r²SCAN+D3(BJ) gives GaB4N3As2 (Cm, #8) a ⟨d⟩ from the Ga site to its 2 NNs of 1.923 Å.
rVV10 gives GaB2N2P (Cm) a ⟨d⟩ from the Ga site to its 2 NNs of 1.912 Å.